DFT results

r2SCAN predicts that HSbZr in P-6m2 has an average net Bader charge per Zr atom of 1.64 e, an average net Bader charge per Sb atom of -1.06 e and an average net Bader charge per H atom of -0.58 e.
r2SCAN predicts that La7Co2In2 in Cmmm has an average net Bader charge per La atom of 0.93 e, an average net Bader charge per Co atom of -1.78 e and an average net Bader charge per In atom of -1.46 e.
r2SCAN predicts that Cr₄Ge₅Hf₂ in Ibam has an average net Bader charge per Hf atom of 1.43 e, an average net Bader charge per Cr atom of 0.63 e and an average net Bader charge per Ge atom of -1.07 e.
r2SCAN predicts that Au₃CoLa₄ in P4/mmm has an average net Bader charge per La atom of 1.39 e, an average net Bader charge per Co atom of -1.17 e and an average net Bader charge per Au atom of -1.46 e.
r2SCAN predicts that Au₄MnTi in P4/mmm has an average net Bader charge per Ti atom of 1.56 e, an average net Bader charge per Mn atom of 1.06 e and an average net Bader charge per Au atom of -0.65 e.
r2SCAN gives Ag₅Ca in F-43m an average net Bader charge per Ca atom of 1.43 e and an average net Bader charge per Ag atom of -0.29 e.
r2SCAN+rVV10 gives Sr3SnN in P-1 an average net Bader charge per Sr atom of 1.30 e, an average net Bader charge per Sn atom of -1.90 e and an average net Bader charge per N atom of -2.01 e.
r2SCAN predicts that HfGa2Al3 in P-4m2 has an average net Bader charge per Hf atom of 0.92 e, an average net Bader charge per Ga atom of -1.18 e and an average net Bader charge per Al atom of 0.48 e.
r2SCAN gives PSc₆Se₃Si₂ in C2/m an average net Bader charge per Sc atom of 1.64 e, an average net Bader charge per Si atom of -1.88 e, an average net Bader charge per P atom of -1.85 e and an average net Bader charge per Se atom of -1.40 e.
r2SCAN predicts that CrFe in P4/nmm has an average net Bader charge per Cr atom of 0.21 e and an average net Bader charge per Fe atom of -0.21 e.
r2SCAN predicts that MgO₁₀Si₄Sn in P4/ncc has an average net Bader charge per Mg atom of 1.78 e, an average net Bader charge per Sn atom of 1.47 e, an average net Bader charge per Si atom of 3.35 e and an average net Bader charge per O atom of -1.67 e.
r2SCAN+U predicts that FeLi₃MnO₆ in C2 has an average net Bader charge per Li atom of 0.90 e, an average net Bader charge per Mn atom of 1.99 e, an average net Bader charge per Fe atom of 1.98 e and an average net Bader charge per O atom of -1.11 e.
r2SCAN predicts that Ag₂F₆H₃ in C2/c has an average net Bader charge per Ag atom of 1.09 e, an average net Bader charge per H atom of 0.74 e and an average net Bader charge per F atom of -0.73 e.
r2SCAN gives Ga₃Ni₄Sc₂ in Cmce an average net Bader charge per Sc atom of 1.58 e, an average net Bader charge per Ni atom of -0.70 e and an average net Bader charge per Ga atom of -0.11 e.
r2SCAN predicts that Mn3GeC in Cmcm has an average net Bader charge per Mn atom of 0.74 e, an average net Bader charge per Ge atom of -0.73 e and an average net Bader charge per C atom of -1.49 e.
r2SCAN predicts that Ca₂CuPd₃Sb₄ in P-4m2 has an average net Bader charge per Ca atom of 1.46 e, an average net Bader charge per Pd atom of -0.75 e, an average net Bader charge per Cu atom of -0.06 e and an average net Bader charge per Sb atom of -0.16 e.
r2SCAN gives Co₃Ge₂Mn in P-3m1 an average net Bader charge per Mn atom of 0.62 e, an average net Bader charge per Co atom of -0.20 e and an average net Bader charge per Ge atom of -0.01 e.
r2SCAN gives InPZn in R-3m an average net Bader charge per Zn atom of 0.63 e, an average net Bader charge per In atom of 0.46 e and an average net Bader charge per P atom of -1.09 e.
r2SCAN gives Tl₂MoO₄ (thallium molybdate) in C2 an average net Bader charge per Tl atom of 0.81 e, an average net Bader charge per Mo atom of 2.66 e and an average net Bader charge per O atom of -1.07 e.
r2SCAN gives Pd₆ScV in P4/mmm an average net Bader charge per Sc atom of 1.66 e, an average net Bader charge per V atom of 1.29 e and an average net Bader charge per Pd atom of -0.49 e.
r2SCAN gives Ga₂ZnZr₂ in Fdd2 an average net Bader charge per Zr atom of 1.30 e, an average net Bader charge per Zn atom of -0.62 e and an average net Bader charge per Ga atom of -0.99 e.
r2SCAN gives Ho3(SeO3)4F in P63mc an average net Bader charge per Ho atom of 2.32 e, an average net Bader charge per Se atom of 2.09 e, an average net Bader charge per O atom of -1.21 e and an average net Bader charge per F atom of -0.82 e.
r2SCAN+rVV10 gives Bi₈I₃Pt₅ in C2/m an average net Bader charge per Pt atom of -0.79 e, an average net Bader charge per Bi atom of 0.70 e and an average net Bader charge per I atom of -0.54 e.
r2SCAN gives tetragonal dimanganese antimonide an average net Bader charge per Mn atom of 0.49 e and an average net Bader charge per Sb atom of -0.97 e.
r2SCAN predicts that CFe₂Ga₂Sc₂ in C2/m has an average net Bader charge per Sc atom of 1.62 e, an average net Bader charge per Fe atom of 0.06 e, an average net Bader charge per Ga atom of -0.79 e and an average net Bader charge per C atom of -1.77 e.
r2SCAN gives Al₁₆Fe₃Hf₄ in P4/mmm an average net Bader charge per Hf atom of 1.08 e, an average net Bader charge per Fe atom of -3.95 e and an average net Bader charge per Al atom of 0.47 e.
r2SCAN+rVV10 gives C₁₅H₁₃Cl₂NOS in P-1 an average net Bader charge per C atom of 0.12 e, an average net Bader charge per H atom of 0.05 e, an average net Bader charge per O atom of -1.19 e, an average net Bader charge per N atom of -1.28 e, an average net Bader charge per S atom of 0.38 e and an average net Bader charge per Cl atom of -0.19 e.
r2SCAN predicts that IrNa₂O₄Sr in I-4m2 has an average net Bader charge per Na atom of 0.88 e, an average net Bader charge per Sr atom of 1.61 e, an average net Bader charge per Ir atom of 1.36 e and an average net Bader charge per O atom of -1.18 e.
r2SCAN predicts that ordered Sr₀.₇₅Ca₀.₂₅Rh₂ in R3m has an average net Bader charge per Sr atom of 1.28 e, an average net Bader charge per Ca atom of 1.35 e and an average net Bader charge per Rh atom of -0.65 e.
r2SCAN predicts that SrPdP in Pmc21 has an average net Bader charge per Sr atom of 1.42 e, an average net Bader charge per Pd atom of -0.52 e and an average net Bader charge per P atom of -0.90 e.
r2SCAN gives F₄HgRa in C2/c an average net Bader charge per Ra atom of 1.77 e, an average net Bader charge per Hg atom of 1.31 e and an average net Bader charge per F atom of -0.77 e.
r2SCAN gives As₄SSc₅ in Immm an average net Bader charge per Sc atom of 1.68 e, an average net Bader charge per As atom of -1.72 e and an average net Bader charge per S atom of -1.49 e.